Simulation summary

With PET-OMat-S (machine-learned potential), we obtain for P substituting for S in BeZnS2 [P-4m2] (1 in 16) a substitutional energy of 2.10 eV.
With DFT-HSE06, we obtain for Si₆C₅Ge [C222] a computed largest spacing between adjacent energy levels near the Fermi level of 0.894 eV and a computed occupied-unoccupied gap of 0.894 eV.
Calculations on ordered Sr₀.₇₅Ca₀.₂₅Al₂ [P3m1] with DFT-HSE06 yield a near-Fermi-level density of states (DOS, window half-width ≈ 0.4 eV) of 0.409 states/eV per atom.
Calculations on Ba5Ca [Amm2] with DFT-HSE06 (remark: doubtful: it includes the strain energy of another functional's geometry) yield a ΔHf of 0.03 eV/atom.
Calculations on a (001)-oriented PdSnS surface [P2₁3] (9.2 Å thick layer) with DFT-r2SCAN yield an average distance from each atom to its closest neighbor of 2.417 Å, a separation of the film's two opposite outermost atomic planes of 7.423 Å and a min. internuclear distance of 2.309 Å.
Calculations on the (0001) surface of Ga3Bi [P63/mmc] (4.6 Å film) with DFT (LDA) (remark: doubtful) yield a near-Fermi-level density of states (DOS, window half-width ≈ 0.2 eV) of 0.439 states/eV per atom.
Calculations on Zn₂AlInN₂O₂ [Pc] with DFT-HSE06 yield an energy at which optical absorption first reaches 10 per micrometre of 3.459 eV, a R at 589 nm of 14.42 %, an index of refraction at 589 nm of 2.225, an optical extinction coefficient at a wavelength of 589 nm of 0.001, an index of refraction at 193 nm of 2.388 and an optical extinction coefficient at a wavelength of 193 nm of 0.644.
Calculations on BaCu₂Si [Pmmn] with DFT-r2SCAN yield a lattice parameter along the a axis of 4.190 Å, a lattice constant b of 6.626 Å and a c of 6.084 Å.